Computed values

Task: estimate the BEEF-vdW result for Al2In2Te3S3 (Cm).
Answer: E_form -0.52 eV atom⁻¹